First-principles data

antiperovskite PbCa₃O by PBEsol => frequency of the highest optical mode at Γ in the computed cell 335.8 cm^-1
Mg2Zn2S3Se in Cmm2 by r²SCAN => frequency of the highest optical mode at Γ in the computed cell 347.0 cm^-1
CsK2H2F in Immm by PBEsol => frequency of the highest optical mode at Γ in the computed cell 800.0 cm^-1
tetragonal Ni₂IrNb₂Ta in I4/mmm by SevenNet-l3i5 (machine-learned potential) (remark: doubtful: it relaxed to a cell whose proportions differ from the given one's by over 8%) => frequency of the highest optical mode at Γ in the computed cell 159.3 cm^-1
Ba4LiAg3P4 in Imm2 by HSE06 => frequency of the highest optical mode at Γ in the computed cell 364.0 cm^-1, mixing energy relative to BaAgP and BaLiP in the P63/mmc structure 0.093 meV/atom
orthorhombic Ge in Cmcm by r²SCAN => frequency of the highest optical mode at Γ in the computed cell 295.5 cm^-1
tetragonal ordered K₀.₂₅Rb₀.₇₅SrBi in I4mm by r²SCAN => frequency of the highest optical mode at Γ in the computed cell 145.3 cm^-1, mixing energy relative to RbSrBi and KSrBi in the P4/nmm structure 0.789 meV/atom
tetragonal V₄WMn in I4̄m2 by SevenNet-0 (machine-learned potential) => frequency of the highest optical mode at Γ in the computed cell 240.9 cm^-1, mixing energy relative to WV₂ and MnV₂ in the Fd3̄m structure 17.39 meV/atom
monoclinic ScCrCu₂O₄ in P2/m, keeping the Cu₂CrGaO₄ lattice by r²SCAN => frequency of the highest optical mode at Γ in the computed cell 797.0 cm^-1, maximum site-projected spin moment 2.544 Bohr magnetons
MgS in F-43m by PET-OMat-S (machine-learned potential) => frequency of the highest optical mode at Γ in the computed cell 330.4 cm^-1
triclinic InMnAgS₃ in P1, (001) plane strained biaxially by +1% by r²SCAN => frequency of the highest optical mode at Γ in the computed cell 335.9 cm^-1, maximum site-projected spin moment 4.300 Bohr magnetons, strain energy E_s 1.172 meV/atom, mean in-plane stress σ_∥ (positive = tensile) 0.804 GPa
alpha-GaAgO₂ in R3̄m by PBEsol => frequency of the highest optical mode at Γ in the computed cell 652.8 cm^-1